First-principles data

Formula & Space group & Functional & Remark & Energy of mixing ΔE_mix (reference states: KSePS and KSePTe, both in space group Cc) [meV atom⁻¹] \\
\hline
triclinic K₂Se₂P₂TeS & P1 & AM05 & doubtful: it includes the strain energy of another functional's geometry & 10.22 \\